First-principles data

Zr2Ti5C3N4 in R3m, +1.2% biaxial strain in the (0001) plane by AM05 -> electronic DOS in a window of about ±0.4 eV centered on the Fermi energy 0.325 states/eV per atom
Re4CrSi3 in I4/mcm by SCAN -> electronic DOS in a window of about ±0.4 eV centered on the Fermi energy 0.729 states/eV per atom
orthorhombic Co1 Ni4 Pd1 Pt2 Si4 in No. 25 by LDA -> electronic DOS in a window of about ±0.4 eV centered on the Fermi energy 0.358 states/eV per atom
orthorhombic In2 Ni1 Pd1 in No. 25, biaxial ε_∥ = +1%, (001) plane by r2SCAN -> electronic DOS in a window of about ±0.4 eV centered on the Fermi energy 0.401 states/eV per atom, strain energy 1.907 meV per atom, average in-plane normal stress (+ tensile, − compressive) 1.751 GPa
orthorhombic Mo1 Nb3 Ta2 W6 in No. 71, external pressure of 3 GPa by TASK -> electronic DOS in a window of about ±0.4 eV centered on the Fermi energy 0.531 states/eV per atom
orthorhombic Al6 Cu5 Pt1 in No. 65 by PBEsol -> electronic DOS in a window of about ±0.4 eV centered on the Fermi energy 0.233 states/eV per atom
monoclinic S2 Se3 Sn1 Te1 Zn5 in No. 8 by r2SCAN -> electronic DOS in a window of about ±0.4 eV centered on the Fermi energy 0.149 states/eV per atom
monoclinic As2 Bi1 La4 Te1 in No. 10 by TASK -> electronic DOS in a window of about ±0.4 eV centered on the Fermi energy 0.306 states/eV per atom
cubic wolfram in No. 229 by PBEsol -> electronic DOS in a window of about ±0.4 eV centered on the Fermi energy 0.493 states/eV per atom, Γ-point frequency of the computational cell's topmost phonon branch 175.9 cm-1
orthorhombic Fe1 Ge4 La2 Pd1 in No. 38, ferromagnetically ordered by PBEsol -> electronic DOS in a window of about ±0.4 eV centered on the Fermi energy 0.714 states/eV per atom, electron spin polarization in an energy window around E_F -22.95 %, maximum local spin moment 0.846 μ_B
orthorhombic Cu4 Pd8 Sc3 Y1 in No. 71, uniaxial [001] strain of -1.5% by r2SCAN -> electronic DOS in a window of about ±0.4 eV centered on the Fermi energy 0.311 states/eV per atom, strain energy 1.722 meV per atom, longitudinal stress in uniaxial tension (+) or compression (−) -2.215 GPa
Sr4Hf3RuO12 in P4/mmm by BEEF-vdW -> electronic DOS in a window of about ±0.4 eV centered on the Fermi energy 0.231 states/eV per atom, maximum local spin moment 0.002 μ_B